Calculated properties

- Cd₃P₂S₂Sn (#115): r2SCAN+rVV10 E_form -0.46 eV per atom
- Cu₂MoO₅ (#88): hybrid DFT (HSE06) mean AM spin splitting at the HSE06 level 0.165 eV
- Ge₃SiTe₅ (#166): r2SCAN+rVV10 mass density 5.63 g/cm3, energy above the convex hull of competing phases 93 meV/atom, cohesive energy 3.26 eV per atom, DOS at EF 0.26 per eV per atom
- InSiSr (#62), spin polarisation off: DFT (r2SCAN) E_form -0.48 eV per atom
- Be₄N₂Se (#227): diffusion Monte Carlo on cohesion (with LDA's fixed nodes) DMC cohesive energy 4.68 eV per atom
- Ca3V2O7 (Cmc21), double counting: following, bands: r2scan, kelvin: 600: r2SCAN+DMFT at 600 K, paramagnetic paramagnetic DFT+DMFT gap 0.0 eV, largest long-lived local moment along one axis in paramagnetic DMFT 0.69 Bohr magnetons, maximum root-mean-square z component of the instantaneous local moment in DMFT 1.55 Bohr magnetons
- IrOsTa (#141): DFT (r2SCAN) average volume per atom 15.2 Å^3/atom
- Mn3PtSb2 (P-4m2): DFT (r2SCAN) E_form -0.38 eV per atom
- In₃N₂Sr₂ (#139): DFT (r2SCAN) net magnetization 0.00 μB/atom
- La₆Ni₂₃ (#225): DFT (r2SCAN) (remark: the magnetic order is undecided) net magnetization 0.18 μB/atom
- trirutile O₆Ta₂V, double counting: following, bands: pbesol, kelvin: 600: PBEsol+DMFT at 600 K spectral weight on magnetic ions normalised to the total at the poorer edge of the DMFT energy gap, assigned 0 if there is no gap or a broad band sets it 9 %
- CaO₄Zn₃ (#8): DFT (r2SCAN) average volume per atom 13.1 Å^3/atom
- Cu(OH)Br (I4/mmm): r2SCAN+rVV10 average volume per atom 12.5 Å^3/atom
- Bi₆Po₂Se₃Te₄ (#164): r2SCAN+D4 computed smallest valence-to-conduction band separation at the same k-point 0.45 eV
- Co₃O₄Zn (#121): r2SCAN+U net magnetization 0.00 μB/atom
- MnO₅ScTh (#62): r2SCAN+U (remark: the magnetic order is undecided) maximum on-site magnetic moment 3.21 Bohr magnetons, μ0M 0.00 T, ferromagnetic stabilization energy relative to the lowest competing magnetic order 0.0 meV per magnetic atom